Task: estimate the DFT-LDA result for cubic RbPbRhF₆ (rubidium lead rhodium fluoride) [F4̄3m, #216] (at p = 6 GPa).
Answer: volume 12.6 Å³/atom

Task: estimate the r²SCAN result for tetragonal intermetallic Ca₅Pt₂Sn [I4/mcm, #140].
Answer: density 5.335 g/cm³, mean distance to the nearest neighbour 2.977 Å, lattice constant a 7.813 Å, lattice constant c 14.47 Å and mean distance from the Ca site to its first shell of neighbours 3.218 Å

Q: What does DFT-LDA give for monoclinic SnMoS₂Se₂ [Pm, #6] (at p = 4 GPa) (remark: doubtful: the average over energy may be far from the value at the Fermi level itself, and can even change the other way)?
A: The density of states within about 0.2 eV of the Fermi level is 0.403 states/eV per atom.

Q: What does GGA-PBEsol give for ε-FeSi [P2₁3, #198]?
A: The volume is 10.7 Å³/atom.

Q: What does GGA-PBEsol give for L12 Pt₃In [Pm3̄m, #221] (under uniaxial strain of +1.6% in the [110] direction, other dimensions fixed)?
A: The density of states within about 0.2 eV of the Fermi level is 0.759 states/eV per atom, the mean Fermi velocity is 3.917 10⁵ m/s, the energy relative to the unstrained cell is 4.118 meV/atom and the uniaxial stress, positive in tension is 4.976 GPa.

Task: estimate the DFT-LDA result for trigonal ordered SnS₁.₅Te₀.₅ [P3m1, #156] (+3% [11̄00] uniaxial strain).
Answer: density of states within about 0.2 eV of the Fermi level 0.256 states/eV per atom

Task: estimate the SevenNet-0 (machine-learned potential) result for monoclinic intermetallic Ni₃Au₈ [C2/m, #12].
Answer: lowest optical phonon at the zone centre (negative if imaginary) 21.32 cm⁻¹

Task: estimate the GGA-PBEsol result for monoclinic intermetallic TiMo₄ [C2/m, #12] (under biaxial strain of +3% in the (010) plane).
Answer: volume 15.8 Å³/atom